Compound	System	Method	Remark	Result
SiCl₂OC(CH₃)(CHC(CH₃)(O))(ads) → acac(ads) + SiCl₂(ads) on ScSi(010) with Sc/Si termination (axes c < a < b)	acac: acetylacetonate	optB88-vdW//rev-vdW-DF2	the same calculation in rev-vdW-DF2 missed its lab check; the barrier may be too low, as DFT didn't follow the whole path	reaction barrier measured from the adsorbed reactant 0.84 eV
(111) face of bare nickel	ordered monolayer of the phosphonic acid C8H19O3P (R-PO(OH)2 → RPO3H* + ½ H2, R = octyl), packing density 3.21 molecules/nm², 1 per supercell	r²SCAN+rVV10 on rev-vdW-DF2 geometries	not checked against measurements	monolayer formation energy per molecule from the uncoated substrate and the vapor (negative values favorable) -2.41 eV; bare-surface work function Φ0 5.02 eV